compound	space group	case	method	remark	result
MoPd3	R-3m	+2.25% shear, axes [1-100] and [11-20]	SevenNet-l3i5 (machine-learned potential)	-	E_strain 1.458 meV/atom; shear stress τ 1.352 GPa
Cd6Zn2SSe7	P3m1	+1.5% biaxial strain in the (0001) plane	DFT-PBEsol	-	E_strain 3.226 meV/atom; average in-plane stress (tensile positive) 1.300 GPa
sinoite (Si2N2O)	-	+1.6% (100) biaxial strain, out-of-plane dimension fixed	OFR2	-	E_strain 5.274 meV/atom; average in-plane stress (tensile positive) 4.816 GPa
Sr2RuH6	Fm-3m	+3% biaxial strain parallel to (001)	DFT-PBEsol	-	E_strain 7.607 meV/atom; average in-plane stress (tensile positive) 3.302 GPa
In3GaN2As2	Cm	+1% biaxial strain parallel to (010)	DFT (r2SCAN)	-	E_strain 2.212 meV/atom; average in-plane stress (tensile positive) 1.675 GPa
K2CaCdSb2	P-4m2	uniaxial [100] strain of +1.2%	r²SCAN+rVV10+SOC	-	E_strain 0.679 meV/atom; uniaxial stress σ (positive in tension) 0.529 GPa
In6WO12	R-3	-1.5% biaxial strain parallel to (0001)	DFT-PBEsol	-	E_strain 4.521 meV/atom; average in-plane stress (tensile positive) -4.004 GPa
α′-Ag3In	-	+5.4% shear, axes [110] and [001]	r²SCAN+rVV10	doubtful	E_strain 4.681 meV/atom